DFT results

Co6PtGe4 [P3m1] was studied in vdW-DF2, where its calculated E_gap equals 0.00 eV.
Within DFT-HSE06, Na4K2I5Cl [C2/m] (on the lattice of Na4Ag2I5Cl) is found to have a calculated E_gap of 4.73 eV.
Au2Mn [I4/mmm] was studied in DFT-HSE06, where its calculated E_gap equals 0.00 eV.
Within evGW0@PBEsol, Ag4Cl2IBr [C2] is found to have a calculated E_gap of 2.14 eV.
LaAsS4 [I4_1/a] was studied in PBEsol0, where its calculated E_gap equals 1.95 eV.
Within SCAN, BiInF6 [R-3] is found to have a calculated E_gap of 4.71 eV.
CaYCo2Al [Imm2] was studied in DFT-HSE06 (remark: doubtful: it relaxed to a cell whose proportions differ from the given one's by over 8%), where its calculated E_gap equals 0.00 eV.
Hg3Cd5S7Se [P3m1] was studied in AM05, where its calculated E_gap equals 0.42 eV.
Within GFN1-xTB (tight binding), SnGeSi4N8 [Pm] (+1% uniaxial strain along [100]) is found to have a calculated E_gap of 1.77 eV.
Within DFT-r2SCAN, Mg3S2Te [P-3m1] (-1% uniaxial strain along [11-20]) is found to have a calculated E_gap of 0.57 eV.
fcc argon [Fm-3m] was studied in B1WC, where its calculated E_gap equals 10.28 eV. When Ar (Fm-3m) is measured, the band gap is 14.2 eV (fcc).
Cr2TaMoC4 [Pmm2] (uniaxial [010] strain of -1.5%) was studied in DFT-PBEsol, where its calculated E_gap equals 0.00 eV.
Within GLLB-SC, CaSn2Te3 [P-3m1] (-2% biaxial strain in the (0001) plane) is found to have a calculated E_gap of 1.10 eV.
Within HSE06+D3, C2H7N3O2 [P-1] is found to have a calculated E_gap of 5.18 eV.
Mg4PdRh [Cmmm] was studied in DFT (LDA), where its calculated E_gap equals 0.00 eV.
CoRh [Pnma] (at the lattice parameters of CoNi) was studied in HSEsol (remark: doubtful: it relaxed to a cell whose proportions differ from the given one's by over 8%), where its calculated E_gap equals 0.00 eV.